Simulation summary

Calculations on the reaction RuCp2 → C10H9Ru* + H* (by C-H scission; RuCp2 = bis(cyclopentadienyl)ruthenium) at a full inhibitor layer of acetylacetone (enol) (bound by Hacac → C5H7O2* + ½ H2; 2.5 per nm²), less one molecule per cell, on bare Ru(0001) (1.57 nm² cell) with r2SCAN+rVV10 yield a Bader net atomic charge of the reacting Ru at the saddle point of 0.10 e, a Bader net atomic charge of the reacting C at the saddle point of -0.24 e and a Bader net atomic charge of the reacting H at the saddle point of 0.00 e.